Calculations on PuLu2O6 in Immm with r2SCAN+U yield a field gradient Vzz (Lu) of 7.07 ×10²¹ V/m², a field gradient's asymmetry (Lu) of 0.71, a quadrupole coupling size (Lu) of 596 MHz and a highest NQR line (Lu) of 121 MHz.
Calculations on Al3PdY3 in C2/m with DFT (r2SCAN) yield a field gradient Vzz (Pd) of -6.01 ×10²¹ V/m², a field gradient's asymmetry (Pd) of 0.62, a quadrupole coupling size (Pd) of 95.8 MHz and a highest NQR line (Pd) of 27.0 MHz.
With DFT (r2SCAN), we obtain for RhCu2Ge in Fmmm a field gradient Vzz (Rh) of -6.63 ×10²¹ V/m², a field gradient's asymmetry (Rh) of 0.66, a field gradient Vzz (Ge) of 6.86 ×10²¹ V/m², a field gradient's asymmetry (Ge) of 0.46, a quadrupole coupling size (Ge) of 32.5 MHz and a highest NQR line (Ge) of 5.33 MHz.
Calculations on Fr3LaP2O8 in P-3m1 with DFT (r2SCAN) yield a field gradient Vzz (La) of 8.56 ×10²¹ V/m², a field gradient's asymmetry (La) of 0.00, a quadrupole coupling size (La) of 42.6 MHz, a highest NQR line (La) of 9.14 MHz, a field gradient Vzz (P) of -1.87 ×10²¹ V/m² and a field gradient's asymmetry (P) of 0.00.